DFT (LDA) predicts that ReTa (Cmmm) has a density of 19.54 g/cm³, a mean distance to the nearest neighbour of 2.706 Å, a lattice constant a of 3.142 Å, a lattice constant b of 4.507 Å, a lattice constant c of 4.406 Å and a mean distance from the Re site to its 8 nearest neighbours of 2.727 Å. PBE+D3(BJ) gives ordered GaSe0.5S0.5 (P3m1) a density of 4.496 g/cm³, a mean distance to the nearest neighbour of 2.419 Å, a lattice constant a of 3.696 Å and a mean distance from the Ga site to its 4 nearest neighbours of 2.429 Å. DFT-PBE predicts that YGa3Al2N6 (Cm) has a density of 4.891 g/cm³, a mean distance to the nearest neighbour of 1.942 Å, a lattice constant a of 10.83 Å, a lattice constant b of 3.261 Å, a lattice constant c of 9.233 Å and a β of the conventional cell of 114.7 °. DFT-PBE predicts that OTe3Zn4 (P-43m) has a density of 5.636 g/cm³, a mean distance to the nearest neighbour of 2.321 Å, a lattice constant a of 5.794 Å and a mean distance from the Te site to its 4 nearest neighbours of 2.667 Å. DFT-PBEsol gives NiW (R-3m) a density of 15.08 g/cm³, a mean distance to the nearest neighbour of 2.646 Å, a lattice constant a of 2.681 Å, a lattice constant c of 12.88 Å and a mean distance from the W site to its 12 nearest neighbours of 2.663 Å. DFT-PBE predicts that Si4VW (Cmmm) has a density of 7.222 g/cm³, a mean distance to the nearest neighbour of 2.585 Å, a lattice constant a of 4.514 Å, a lattice constant b of 7.841 Å, a lattice constant c of 4.510 Å and a mean distance from the V site to its 10 nearest neighbours of 2.603 Å. DFT-r2SCAN gives Ba3BiN (Pm-3m) a density of 6.190 g/cm³, a mean distance to the nearest neighbour of 3.001 Å, a lattice constant a of 5.543 Å and a mean distance from the Ba site to its 2 nearest neighbours of 2.772 Å. In the lab, unstrained NiSi (Pnma) shows a density of 5.99 g/cm³. DFT-PBE gives epsilon-FeSi-type NiSi (biaxial ε_∥ = -1%, (001) plane) a density of 6.261 g/cm³, a mean distance to the nearest neighbour of 2.367 Å, a shortest distance from Si to its first shell of neighbours of 2.367 Å, a longest distance from Si to its first shell of neighbours of 2.466 Å and a strain normal to the (001) plane of 1.529 %. DFT-PBEsol predicts that CdS3Zn2 (P3m1) has a density of 4.483 g/cm³, a mean distance to the nearest neighbour of 2.347 Å, a lattice constant a of 3.882 Å, a lattice constant c of 9.631 Å and a mean distance from the S site to its 4 nearest neighbours of 2.391 Å. Experimentally, CuScSe2 (trigonal, P-3) has a density of 5.39 g/cm³ (X-ray). DFT-PBE gives CuScSe2 (I4_1/amd) a density of 5.557 g/cm³, a mean distance to the nearest neighbour of 2.688 Å, a lattice constant a of 5.376 Å, a lattice constant c of 11.02 Å and a mean distance from the Cu site to its 4 nearest neighbours of 2.688 Å. DFT-PBEsol gives B2InN4Y (Pmmm) a density of 5.544 g/cm³, a mean distance to the nearest neighbour of 2.175 Å, a lattice constant a of 3.129 Å, a lattice constant b of 4.379 Å, a lattice constant c of 6.151 Å and a mean distance from the B site to its 6 nearest neighbours of 2.192 Å. DFT-PBEsol gives OsTeTi (F-43m) a density of 10.74 g/cm³, a mean distance to the nearest neighbour of 2.638 Å, a lattice constant a of 6.093 Å and a mean distance from the Os site to its 8 nearest neighbours of 2.638 Å.